Simulation summary

Compound, Case, Theory, Remark, "lg θ_eq for molecular adsorption at 250 °C, with no reactions considered"
α-cristobalite SiO2(101) slab with 4.9 Si-H terminations per nm² of surface, "bis(ethylbenzene)molybdenum adsorbed, 10 Pa gas pressure, 1.63 nm² cell", transition-state theory on HSE06-D3(BJ)//r2SCAN+rVV10, not checked against measurements, -7.7